First-principles data

We ran PBE+D2 on MoSeTe (P3m1) (P3m1 order with 14% unlike pairs) (remark: doubtful: it includes the strain energy of another functional's geometry) and found that its energy relative to the P-6m2 ordering is -2.909 meV atom⁻¹. When ordered GaSe0.5S0.5 (P-3m1, trigonal) (ordering with P-3m1 symmetry, 0% of pairs unlike) is calculated with rev-vdW-DF2 (remark: doubtful: it includes the strain energy of another functional's geometry), the energy relative to the P-6m2 ordering is -0.121 meV atom⁻¹. We ran SevenNet-l3i5+D3(BJ) (machine-learned potential) on ordered Mg0.75Zn0.25O (P-3m1, trigonal) (ordering with P-3m1 symmetry, 50% of pairs unlike) and found that its energy relative to the P-6m2 ordering is -0.144 meV atom⁻¹. When WSSe (P3m1, trigonal) is calculated with SevenNet-l3i5+D3(BJ) (machine-learned potential), the energy relative to the P-6m2 ordering is 7.793 meV atom⁻¹. When Y2CdSe4 (P3m1) (P3m1 order with 25% unlike pairs) is calculated with DFT (PBEsol), the energy relative to the P-6m2 ordering is 86.00 meV atom⁻¹. When MoSSe (P3m1, trigonal) is calculated with DFT (r2SCAN) (remark: doubtful: it includes the strain energy of another functional's geometry), the energy relative to the P-6m2 ordering is -2.340 meV atom⁻¹.